Calculated properties

Au3 V1 in #139 was studied in mBEEF (remark: not the ground state), where its net magnetization equals 0.6 μB/atom.
Within DFT-PBEsol, Lu4Sb2BiAs in R3m (R3m order with 30% unlike pairs) is found to have a mean atomic volume of 26 Å^3/atom.
langasite-type Sr3Fe3Si2NbO14 (up-up-down spin configuration) was studied in DFT (LDA), where its energy relative to the FM-initialized state equals -78.86 meV per Fe atom.
Co3 Ge4 Ir1 in #12 was studied in DFT-PBEsol, where its bulk elastic modulus equals 161 GPa.
Be2 Pb3 S5 in #12 was studied in DFT-HSE06, where its volumetric mass density equals 5.888 g/cm³, its nearest-neighbor distance averaged over all atoms equals 2.330 Å, its unit cell dimension a equals 11.06 Å, its unit cell dimension b equals 5.969 Å, its lattice parameter c equals 8.675 Å and its lattice parameter β (conventional cell) equals 128.0 degrees.
Within DFT-r2SCAN, Cu2 Li2 O3 in #141 (remark: doubtful) is found to have a D(E) averaged from about 0.4 eV below to about 0.4 eV above E_F of 0.438 states/eV per atom.
La6As2SbBi3 in C2/m (-1% biaxial strain in the (010) plane) was studied in DFT-r2SCAN, where its distance from bismuth to the furthest atom in its first coordination sphere equals 3.325 Å and its out-of-plane strain ε_⊥ for the (010) orientation equals 0.739 %.
Within DFT-PBEsol, Pd2Ni in I4/mmm (no spin) is found to have a mean atomic volume of 13 Å^3/atom.
Within MS1, BAl3P2As2 in Cmm2 is found to have a computed E_g (direct) of 1.331 eV.
K2NiF4-type Ca2GeO4 (ε_biax = +0.75% in the (001) plane) was studied in DFT-r2SCAN, where its hole eff. mass (directional harmonic avg.) equals 1.286 m_0, its strain energy equals 0.879 meV atom⁻¹ and its mean in-plane stress (negative in compression) equals 1.953 GPa.
Within PBEsol+DMFT, As4 Fe2 Mo1 V1 in #6 is found to have a largest screened d-shell local moment in the paramagnetic phase of 1.459 μ_B, a largest instantaneous d-shell magnetic moment of 2.154 μ_B and a quasiparticle mass enhancement factor m*/m_b of 2.434.
HfZrO2Se2 in Pmm2 was studied in DFT-PBEsol, where its hole eff. mass (directional harmonic avg.) equals 0.432 m_0, its arithmetic mean of the Voigt and Reuss shear moduli equals 53.80 GPa, its VRH Young's modulus equals 136.8 GPa, its Poisson's ratio (Voigt–Reuss–Hill average) equals 0.272 and its longitudinal wave velocity of the polycrystalline aggregate equals 5.140 km/s.
Ni1 Ta4 in #69 was studied in SOGGA, where its mean atomic volume equals 16 Å^3/atom.
Within DFT-HSE06, Ba1 Nb1 O6 Pb1 Sc1 in #146 (remark: doubtful) is found to have an E_f of -2.8 eV atom⁻¹.
Al4 Mn1 Ni2 in #166 was studied in PET-OMat-S (machine-learned potential), where its C44 equals 72.07 GPa, its Poisson's ratio (Voigt–Reuss–Hill average) equals 0.247, its longitudinal wave velocity of the polycrystalline aggregate equals 6.729 km/s, its speed of sound (shear waves, polycrystal) equals 3.900 km/s and its Debye temperature (elastic) equals 541.1 K.
Pb4MgSeTe4 in I4/mmm (on the lattice of Pb4CdSeTe4) was studied in DFT-r2SCAN, where its threshold energy for strong absorption (10 per micrometer) equals 1.582 eV, its power reflection coefficient at 589 nm equals 57.76 %, its refractive index at a wavelength of 589 nm equals 5.731, its Im(ñ) at 589 nm equals 2.994, its refractive index at a wavelength of 193 nm equals 1.381 and its Im(ñ) at 193 nm equals 1.406.
tetragonal scheelite LuNbO4 was studied in PET-OMat-S (machine-learned potential), where its C11 equals 267.5 GPa, its C12 equals 120.0 GPa, its C13 equals 71.06 GPa, its C33 equals 212.7 GPa and its C44 equals 29.62 GPa.
Within DFT-r2SCAN, Al1 Ir1 Li1 Nb1 in #111 (ε_biax = +1.6% in the (100) plane) is found to have a D(E) averaged from about 0.4 eV below to about 0.4 eV above E_F of 0.211 states/eV per atom, a strain energy of 5.715 meV atom⁻¹ and a mean in-plane stress (negative in compression) of 3.828 GPa.
Within DFT-PBEsol, Ca2Cu2ZnO2S2 in I4/mmm (-1.5% biaxial strain in the (100) plane) is found to have a mean atomic volume of 14 Å^3/atom.
Within DFT-HSE06, RbCrS2O8 in P-3 (on the lattice of KCrS2O8) (remark: doubtful) is found to have a hole eff. mass (directional harmonic avg.) of 7.336 m_0.
Al1 Ga7 Se6 Te2 in #156 (-2% strain applied along the [1-100] axis) was studied in PET-MAD-S 1.6+D3(BJ) (machine-learned potential), where its mean atomic volume equals 26 Å^3/atom.
Pb4 S1 Se2 Te1 in #123 was studied in DFT-r2SCAN, where its E_f equals -0.6 eV atom⁻¹.
Within DFT-HSE06, Ga1 Li1 Se4 Sn1 in #82 is found to have an E_f of -0.8 eV atom⁻¹.
Within DFT-r2SCAN, B6 P5 Sb1 in #8 (remark: doubtful: it includes the strain energy of another functional's geometry) is found to have an E_f of -0.3 eV atom⁻¹.